Calculations on tetragonal Pd2Pt2NiCu3 in P4/mmm, tetragonal ((2,2) superlattice) with DFT-LDA yield a D(E) averaged from about 0.4 eV below to about 0.4 eV above E_F of 1.017 states/eV per atom, a spin polarization around the Fermi energy of -16.36 %, a highest spin magnetic moment among all atomic sites of 0.719 μ_B, a magnetocrystalline anisotropy K per atom (K > 0 for an easy axis) of -0.042 meV/atom, a uniaxial magnetocrystalline anisotropy constant K_u (positive for easy axis) of -0.525 MJ/m³ and an atomic orbital magnetic moment (most magnetic element) of 0.038 μ_B.